Simulation summary

When Mg(OH)2 (Fdd2) (substrate: MgO(001)) is calculated with vdW-DF-cx, the misfit strain for the best simple lattice match to MgO(001) is 1.4 % and the smallest commensurate supercell area on MgO(001) with strain ≤ 2% is 18 Å².